r2SCAN+rVV10 gives melt-quenched amorphous 37Ta₂O₅·51.9TiO₂·11.1Bi₂O₃ (remark: a learned potential made the glass; this method failed its lab check; its conductivities tend to be low) a Allen-Feldman thermal conductivity (600 K) of 0.869 W/(m K).

HSE06 hybrid DFT gives a bismuth substitutional on niobium in melt-quenched amorphous Nb₂₈.₅₇O₇₁.₄₃ (arithmetic mean over sites) (remark: this method failed its lab check; a learned potential made the glass) a transition level above valence band (+1/0) of 1.79 eV, a transition level below conduction band (+1/0) of 2.53 eV, a transition level above valence band (-1/-2) of 1.29 eV, a transition level below conduction band (-1/-2) of 3.02 eV, a transition level above valence band (0/-2) of 1.97 eV and a transition level below conduction band (0/-2) of 2.34 eV.